Calculated properties

According to r²SCAN, a near-interface Si dangling bond backed by three C, Al$_{2}$O$_{3}$ on 4H-SiC(0001) (0.8 Å into the 4H-SiC from interface 1, the Si face, (0001), of 4H-SiC against Al2O3, total charge 0, reaction: Si• + NH3 → Si-NH2 + H) (remark: one path at one site in one model; an end point may not be fully relaxed; more than one step, with one saddle converged; the path dips below its start; not checked against measurements) has a forward barrier height of 0.61 eV.
According to rev-vdW-DF2, the reaction Rh(hfac)(CO)2(g) + 3 O3(g) + 9/2 H2(g) → Rh(s) + CF3CHO(g) + CO2(g) + 3 CO(g) + 3 O2(g) + CH4(g) + H2O(g) + 3 HF(g) (hfac: hexafluoroacetylacetonate) (remark: this method missed its lab check, putting depositions too far uphill) has a reaction energy from total electronic energies of -10.27 eV, a reaction free energy at 200 °C with each gas at 1 bar of -13.59 eV, a reaction free energy at 300 °C with each gas at 1 bar of -14.37 eV and a reaction free energy at 400 °C with each gas at 1 bar of -15.13 eV.